DFT results

Q: What does vdW-DF3-opt2 give for tetragonal Co2HfSi2 (I4/mmm)?
A: The V/N is 13 A^3/atom.

Task: estimate the r2SCAN result for SrAl2Si2O8 (P-3).
Answer: V/N 14 A^3/atom